First-principles data

Within r²SCAN, Si at the Σ13 (431)[-111] symmetric tilt grain boundary in bcc W (substituting for W 1.8 Å from the boundary plane, one solute atom per 1.02 nm²) (remark: this method missed its lab check) is found to have a segregation energy ΔE_seg from a bulk W substitutional site (negative if bound) of -0.82 eV. Ti at the coincidence interface of W(001) with TiN(001) (one solute atom per 0.80 nm², matched at 8:9 surface cells, rotated by 45°, TiN strained by -0.2% and -0.2%) was studied in GGA-PBEsol (remark: not checked against measurements; an idealized interface, with no sites tried inside the TiN), where its energy change on moving the solute from a substitutional site in bulk W to the most stable segregation site equals -0.29 eV.